W3Al [Fm-3m]
functional: r2SCAN
formation energy: 0.14 eV per atom